At the DFT-r2SCAN level, Cr2IrC [R3m] shows a DOS(E_F) of 0.69 per eV per atom.
At the DFT-r2SCAN level, orthorhombic La3Ni2Cu2Ge2Si2 [Immm, #71] shows a DOS(E_F) of 0.53 per eV per atom.
At the DFT-r2SCAN level, tetragonal La2Pd5Sn [I4mm, #107] shows a DOS(E_F) of 0.12 per eV per atom.
According to DFT-r2SCAN, CrPdPt6 [P4/mmm] has a DOS(E_F) of 1.25 per eV per atom.
At the DFT-r2SCAN level, La2Pt3AuSb4 [P-4m2] shows a DOS(E_F) of 0.28 per eV per atom.
According to DFT-r2SCAN, Y3Ir2AuIn3 [P-62m] has a DOS(E_F) of 0.75 per eV per atom.
According to DFT-r2SCAN, tetragonal La2NbIr3Ge4 [P-4m2, #115] has a DOS(E_F) of 0.65 per eV per atom.
According to DFT-r2SCAN, tetragonal LaAlSn [I4_1md, #109] has a DOS(E_F) of 0.14 per eV per atom.
At the DFT-r2SCAN level, BaPdAl [Pbcm] shows a DOS(E_F) of 0.44 per eV per atom.
According to DFT-r2SCAN, orthorhombic La3YCu2 [Pmc2_1, #26] has a DOS(E_F) of 0.85 per eV per atom.
At the DFT-r2SCAN level, monoclinic Sc4GeAsSe2 [P2/m, #10] shows a DOS(E_F) of 0.25 per eV per atom.
At the DFT-r2SCAN level, orthorhombic Sc6OsZn5 [Cmmm, #65] shows a DOS(E_F) of 0.65 per eV per atom.
At the DFT-r2SCAN level, orthorhombic Gd3Co2Ge3 [Cmcm, #63] shows a DOS(E_F) of 0.32 per eV per atom.
At the DFT-r2SCAN level, rhombohedral Ti2(PO4)3 [R-3c, #167] shows a DOS(E_F) of 0.43 per eV per atom.
According to DFT-r2SCAN, MgV2Pt9 [P4/mmm] has a DOS(E_F) of 0.71 per eV per atom.
According to DFT-r2SCAN, monoclinic Fe6Zn2CN [C2/m, #12] has a DOS(E_F) of 0.51 per eV per atom.